DFT results

transition-state theory on HSE06-D3(BJ)//r2SCAN+rVV10 predicts that bis(2,4-dimethylpentadienyl)ruthenium adsorbed on a full inhibitor layer of (dimethylamino)trimethylsilane (bound by SiMe3(NMe2) + H* → SiC3H9* + C2H7N; 2.8 per nm²) on amorphous SiO2 with 4.1 OH per nm² (1.45 nm² cell, gas at 10 Pa) (remark: not checked against measurements; one patch of a glass that a learned potential made; the slab has a lower form; with estimated vibrations) has a log10 θeq of the intact molecule at 250 °C, neglecting reactions of -9.7.